DFT results

- InGa2P2As (P3m1), Se substituting for As (site 2 of 2), 1 in 6: HSE06 (remark: doubtful) energy of substitution 0.8 eV
- chalcopyrite CdSnAs2 (I-42d), P substituting for As, 1 in 20: PBEsol energy of substitution 0.0 eV